Calculated properties

Crystal	Symmetry	Method	Atomic volume [Å³/atom]
ScInHfS5	C2/c	r2SCAN+rVV10	23
Hg4PoTe3	P-43m, No. 215	r2SCAN+rVV10	36
Al2MoSe4	P63/mmc, No. 194	r2SCAN+rVV10	22
Ni2Cr3Te6	P-31m, No. 162	r2SCANh	23
CsMn2SbBr2	P222, No. 16	r2SCAN+rVV10	31
RhAs4	Ia-3d, No. 230	r2SCAN+rVV10	20
Sr8Ru4WTeO24	P2/m	DFT-r2SCAN	13
spinel Cu2GeO4	I41/amd, No. 141	DFT-r2SCAN	11